Calculated properties

[HSE06@PBE] orpiment (As2S3), two-dimensional structure, 1L: valence band maximum below the vacuum level = 6.47 eV